First-principles data

When Cu2CdSiS4 (Pmn21) (at 7.5 GPa) is calculated with r2SCAN+D3(BJ)-ATM, the orientationally averaged electronic relative permittivity εr,∞ is 6.835 and the zero-frequency electronic refractive index (directional average) is 2.614.